Computed values

As2Se3 (space group C2/m, monoclinic), point defect Ta_{i}, growth conditions chosen to minimise the dopant's formation energy, Ta chemical potential -2.43 eV referenced to the element by r2SCAN+rVV10 with HSE06 band edges (remark: a lower state may be missing; the guest may have taken a host atom's site; not checked against measurements) -> defect formation energy at the valence band maximum (q = +3) 0.55 eV